DFT results

When HoO(NO3) (space group Pcca, no. 54) is calculated with r2SCAN+rVV10, the CB effective mass mn* within the layers is 8.6 m_e, the electron density-of-states effective mass is 14 m_e, the effective density of states in the conduction band at room temperature is 1.4e+21 cm^-3, the E_CB2 − E_CB1 is 0.00 eV, the effective mass of a hole (m*h) is 2.3 m_e and the hole eff. mass (in-plane) is 1.6 m_e.

When AgNb2PS10 (space group C2/c, no. 15) is calculated with r2SCAN+rVV10, the CB effective mass mn* within the layers is 0.92 m_e, the electron density-of-states effective mass is 2.0 m_e, the effective density of states in the conduction band at room temperature is 7.3e+19 cm^-3, the E_CB2 − E_CB1 is 0.07 eV, the effective mass of a hole (m*h) is 12 m_e and the hole eff. mass (in-plane) is 9.8 m_e.

We ran r2SCAN+rVV10 on UTe2Br2 (space group C2/m, no. 12) and found that its CB effective mass mn* within the layers is 0.87 m_e, its electron density-of-states effective mass is 3.2 m_e, its effective density of states in the conduction band at room temperature is 1.4e+20 cm^-3, its splitting between the lowest CB and the next like-spin CB is 0.00 eV, its effective mass of a hole (m*h) is 1.3 m_e and its hole eff. mass (in-plane) is 1.8 m_e.

When C8H7KO2S (space group P21/c, no. 14) is calculated with r2SCAN+rVV10, the CB effective mass mn* within the layers is 22 m_e, the electron density-of-states effective mass is 14 m_e, the effective density of states in the conduction band at room temperature is 1.2e+21 cm^-3, the E_CB2 − E_CB1 is 0.00 eV, the effective mass of a hole (m*h) is 14 m_e and the hole eff. mass (in-plane) is 11 m_e.

When BePH3 (space group C2) is calculated with r2SCAN+rVV10, the CB effective mass mn* within the layers is 0.70 m_e, the electron density-of-states effective mass is 1.3 m_e, the effective density of states in the conduction band at room temperature is 3.9e+19 cm^-3, the E_CB2 − E_CB1 is 0.88 eV, the effective mass of a hole (m*h) is 0.74 m_e and the hole eff. mass (in-plane) is 0.50 m_e.

When C18H18Bi2Br6S4 (space group P-1, no. 2) is calculated with r2SCAN+rVV10, the CB effective mass mn* within the layers is 1.0 m_e, the electron density-of-states effective mass is 2.9 m_e, the effective density of states in the conduction band at room temperature is 1.2e+20 cm^-3, the E_CB2 − E_CB1 is 0.10 eV, the effective mass of a hole (m*h) is 3.4 m_e and the hole eff. mass (in-plane) is 2.3 m_e.

When SrYBr5 (space group P21/m, no. 11) is calculated with r2SCAN+rVV10, the CB effective mass mn* within the layers is 9.2 m_e, the electron density-of-states effective mass is 8.6 m_e, the effective density of states in the conduction band at room temperature is 6.3e+20 cm^-3, the E_CB2 − E_CB1 is 0.01 eV, the effective mass of a hole (m*h) is 3.2 m_e and the hole eff. mass (in-plane) is 9.0 m_e.

When IrI2Br (space group C2/m, no. 12) is calculated with r2SCAN+rVV10, the CB effective mass mn* within the layers is 1.1 m_e, the electron density-of-states effective mass is 1.6 m_e, the effective density of states in the conduction band at room temperature is 5.2e+19 cm^-3, the E_CB2 − E_CB1 is 0.26 eV, the effective mass of a hole (m*h) is 2.2 m_e and the hole eff. mass (in-plane) is 1.9 m_e.

When zirconium triselenide (space group Cmcm, no. 63) is calculated with r2SCAN+rVV10, the CB effective mass mn* within the layers is 0.27 m_e, the electron density-of-states effective mass is 1.3 m_e, the effective density of states in the conduction band at room temperature is 3.5e+19 cm^-3, the E_CB2 − E_CB1 is 0.23 eV, the effective mass of a hole (m*h) is 0.74 m_e and the hole eff. mass (in-plane) is 0.54 m_e.

When HfSiTe4 (space group Cmc21, no. 36) is calculated with r2SCAN+rVV10, the CB effective mass mn* within the layers is 0.41 m_e, the electron density-of-states effective mass is 0.87 m_e, the effective density of states in the conduction band at room temperature is 2.1e+19 cm^-3, the E_CB2 − E_CB1 is 0.00 eV, the effective mass of a hole (m*h) is 0.55 m_e and the hole eff. mass (in-plane) is 0.55 m_e.

When SiSb2 (space group Pbam, no. 55) is calculated with r2SCAN+rVV10, the CB effective mass mn* within the layers is 0.37 m_e, the electron density-of-states effective mass is 0.79 m_e, the effective density of states in the conduction band at room temperature is 1.8e+19 cm^-3, the E_CB2 − E_CB1 is 0.00 eV, the effective mass of a hole (m*h) is 0.40 m_e and the hole eff. mass (in-plane) is 0.33 m_e.

We ran r2SCAN+rVV10 on Bi2CuF12 (space group P-1, no. 2) and found that its CB effective mass mn* within the layers is 2.4 m_e, its electron density-of-states effective mass is 3.8 m_e, its effective density of states in the conduction band at room temperature is 1.9e+20 cm^-3, its splitting between the lowest CB and the next like-spin CB is 0.62 eV, its opposite-spin CB edge relative to the overall CB minimum is 0.10 eV and its effective mass of a hole (m*h) is 5.5 m_e.

We ran r2SCAN+rVV10 on Ta3TeBr7 (space group Cm, no. 8) and found that its CB effective mass mn* within the layers is 3.4 m_e, its electron density-of-states effective mass is 2.7 m_e, its effective density of states in the conduction band at room temperature is 1.1e+20 cm^-3, its E_CB2 − E_CB1 is 0.99 eV, its effective mass of a hole (m*h) is 7.4 m_e and its hole eff. mass (in-plane) is 6.5 m_e.

When SmYS2Cl2 (space group Pmm2, no. 25) is calculated with r2SCAN+rVV10, the CB effective mass mn* within the layers is 1.0 m_e, the electron density-of-states effective mass is 1.3 m_e, the effective density of states in the conduction band at room temperature is 3.9e+19 cm^-3, the E_CB2 − E_CB1 is 0.19 eV, the effective mass of a hole (m*h) is 0.55 m_e and the hole eff. mass (in-plane) is 0.36 m_e.

When MnGa2Cl8 (space group Pc) is calculated with r2SCAN+U+rVV10, the CB effective mass mn* within the layers is 1.1 m_e, the electron density-of-states effective mass is 1.2 m_e, the effective density of states in the conduction band at room temperature is 3.4e+19 cm^-3, the splitting between the lowest CB and the next like-spin CB is 0.00 eV, the opposite-spin CB edge relative to the overall CB minimum is 0.00 eV and the effective mass of a hole (m*h) is 15 m_e.

When AgMn5Br12 (space group C2/m) is calculated with r2SCAN+U+rVV10, the CB effective mass mn* within the layers is 3.7 m_e, the electron density-of-states effective mass is 5.2 m_e, the effective density of states in the conduction band at room temperature is 3e+20 cm^-3, the splitting between the lowest CB and the next like-spin CB is 3.36 eV, the effective mass of a hole (m*h) is 4.1 m_e and the hole eff. mass (in-plane) is 2.9 m_e.